Crystal & Symmetry & Functional & Result \\
\hline
CuTiO2(TeO3) & P21/c & r²SCAN+rVV10 & highest magnetic moment on any atom 0.64 Bohr magnetons; energy of the lowest non-ferromagnetic order relative to the ferromagnetic state -17 meV per magnetic atom \\
TiSi$_{2}$N$_{4}$ & Pbca & r2SCAN & E$_{form}$ -1.25 eV/atom \\